When the (101̄0) face of Sc₂PdGa₃ (space group P6₃/mmc) (13.7 Å film) is calculated with HSE, the electronic density of states near the Fermi level (within about 0.2 eV) is 0.524 states/eV per atom.
When the (110) face of ScTiPd₂ (space group P4/mmm) (8.9 Å film) is calculated with SOGGA (remark: doubtful: it includes the strain energy of another functional's geometry), the E_surf is 1.54 J/m².
We ran r²SCAN on the (110) surface of Fe6Co (space group I4/mmm) (5.9 Å film) and found that its mean nearest-neighbor separation is 2.434 Å, its separation of the film's two opposite outermost atomic planes is 4.083 Å and its smallest interatomic separation is 2.391 Å.
When Pd3Au2In3 (space group P63/mcm) is calculated with GAM, the electronic density of states near the Fermi level (within about 0.4 eV) is 0.415 states/eV per atom.
We ran HSE on the (110) face of tantalum monoxide (TaO) (space group Pm3̄m) (9.9 Å film) and found that its work function is 3.13 eV.
When the (110) surface of Ir2Ni (space group Immm) (13.0 Å film) is calculated with LDA (VWN), the electronic density of states near the Fermi level (within about 0.2 eV) is 1.217 states/eV per atom.
When the neutral Fe vacancy (next to 2 Co, 6 Fe and 4 Ni) in Fe₄Co₃Ni₃ (space group Pm) (40-atom cell) is calculated with r²SCAN, the electronic density of states near the Fermi level (within about 0.4 eV) is 0.827 states/eV per atom, the spin polarization near EF is -68.48 %, the total spin moment ms of the cell is 72.49 Bohr magnetons and the maximum spin magnetic moment on a single atom is 3.070 Bohr magnetons.
When a Ru-for-Fe substitution in YFe₂Ge₂ (space group I4/mmm) (1 in 10) is calculated with vdW-DF2 (remark: doubtful: it includes the strain energy of another functional's geometry), the substitution energy E_sub is -0.36 eV.
We ran OFR2 on the neutral Mo vacancy in Mo₃Ni (space group Pm3̄n) (32-atom cell) and found that its electronic density of states near the Fermi level (within about 0.4 eV) is 1.087 states/eV per atom.
We ran LAK on the neutral O vacancy (site 5 of 6) in Rb₃VCO₈ (space group Cm) (26-atom cell, from the pure elements) (remark: doubtful: it includes the strain energy of another functional's geometry) and found that its formation energy E_f is 0.08 eV.
We ran r²SCAN on the (101) surface of Ti2Co2In (space group P4/mbm) (10.7 Å film) and found that its E_surf is 1.96 J/m².
When the (100) face of RbLi₂F₃ (space group Immm) (5.8 Å film) is calculated with SevenNet-l3i5 (machine-learned potential), the E_surf is 0.38 J/m².
When the (112̄0) face of CsPbTlCl₆ (space group P312) (3.6 Å film) is calculated with HSE, the theoretical Eg (direct) is 3.747 eV.
We ran r²SCAN on the (100) surface of SrYSe2F (space group P4/nmm) (8.1 Å film) and found that its E_vac − E_CBM is 3.66 eV.
When In2TeMoO8 (space group Cmmm) is calculated with PBEsol+DMFT, the largest paramagnetic-state d-shell local moment at long times is 0.493 Bohr magnetons, the largest instantaneous d-shell magnetic moment is 1.607 Bohr magnetons and the mass enhancement m*/m is 1.464.
When the (100) face of TaAu₅ (space group C2/m) (6.0 Å film) is calculated with r²SCAN+SOC, the electronic density of states near the Fermi level (within about 0.2 eV) is 0.477 states/eV per atom.
When a Mn-for-Ni substitution in Ti₂NiB₂ (space group P4/mbm) (1 in 8) is calculated with GGA-PBEsol, the substitution energy E_sub is -0.12 eV.
When the (100) face of HfNbPd (space group P4/nmm) (5.1 Å film) is calculated with r²SCAN, the mean nearest-neighbor separation is 2.681 Å, the separation of the film's two opposite outermost atomic planes is 3.293 Å and the smallest interatomic separation is 2.647 Å.
We ran r²SCAN on the neutral Y vacancy in LaY₂In₆ (space group P6/mmm) (27-atom cell, from the pure elements) and found that its formation energy E_f is 2.34 eV.
We ran r²SCAN on Pt5InGe (space group P4/mmm) and found that its lattice parameter a is 3.991 Å and its lattice parameter c is 7.182 Å.
We ran vdW-DF3-opt2 on the (110) face of Zr₂TiNbN₄ (space group P4mm) (4.4 Å film) and found that its theoretical Eg is 0.00 eV.
We ran vdW-DF3-opt2 on tetragonal SiS2 (space group I-42d) and found that its isotropic shear modulus μ (Hill approximation) is 21.05 GPa, its Young's modulus (Voigt–Reuss–Hill average) is 51.57 GPa, its elastic stiffness c11 is 59.47 GPa, its elastic stiffness c12 is -0.72 GPa, its elastic stiffness c13 is 32.41 GPa and its elastic stiffness c33 is 55.14 GPa.
When Cd substituting for Mn in CuMnTe2 (space group P-4m2) (10% Cd) is calculated with HSE, the total spin moment ms of the cell is 35 Bohr magnetons and the maximum spin magnetic moment on a single atom is 4.470 Bohr magnetons.
We ran r²SCAN on the (010) face of baddeleyite-type scandium oxyfluoride (5.1 Å film) and found that its theoretical Eg is 3.09 eV.
We ran GGA-PBEsol on the (110) face of BaIrP (space group Cmce) (9.1 Å film) (remark: doubtful) and found that its electronic density of states near the Fermi level (within about 0.2 eV) is 0.431 states/eV per atom.
When the (001) face of TiGaAl (space group I4₁/amd) (6.0 Å film) is calculated with HSE, the theoretical Eg is 0.00 eV.
We ran LDA on a Fe-for-Sn substitution (next to 6 Te) in ZrSnS₂Te₂ (space group P3m1) (1 in 8) and found that its electronic density of states near the Fermi level (within about 0.4 eV) is 0.380 states/eV per atom, its spin polarization near EF is -9.59 %, its total spin moment ms of the cell is 2.038 Bohr magnetons and its maximum spin magnetic moment on a single atom is 2.200 Bohr magnetons.
When InAl₂Ga₂Sb₅ (space group Imm2) is calculated with LDA, the heat of formation is -0.13 eV atom⁻¹.
We ran GGA-PBEsol on Ca3Ag2Ga (space group P4/mmm) and found that its bulk modulus K is 42 GPa.
When a neutral Fe vacancy (4-fold site) in TaV2Fe3 (space group P4/mmm) (24-atom cell, from the pure elements) is calculated with PET-OMat-S (machine-learned potential), the formation energy E_f is 1.83 eV.
We ran mTASK on a nanosheet of ZrOTe (space group P4/nmm) (2 layers) and found that its hole conductivity effective mass (directional harmonic mean) is 0.313 m0.
When As substituting for Ni (11-fold site) in Ni2Ge (space group P63/mmc) (1 in 24) is calculated with vdW-DF-cx, the electronic density of states near the Fermi level (within about 0.4 eV) is 0.530 states/eV per atom.